Task: estimate the r2SCAN+SOC result for TaCo (space group Pm-3m) ((001)-plane biaxial strain: -3%) (remark: not the ground state).
Answer: density of states within about 0.2 eV of the Fermi level 0.468 states/eV per atom, largest spin moment on one atom 1.630 μB and largest orbital moment on one atom, in size 0.086 μB

Task: estimate the MS-B86bl result for cubic RbCdF3 (space group Pm-3m).
Answer: onset of strong absorption (10 per μm) 5.505 eV, reflectance at 589 nm 4.200 %, refractive index at 589 nm 1.516, extinction coefficient at 589 nm 0.000, refractive index at 193 nm 1.751 and extinction coefficient at 193 nm 0.408

Q: What does DFT-PBEsol give for YHg2Al2 (space group I4/mmm)?
A: The formation energy is -0.36 eV/atom.

Task: estimate the DFT-r2SCAN result for Ta2IrAl3 (space group P63/mmc) (at 8 GPa).
Answer: volume 14.7 Å³/atom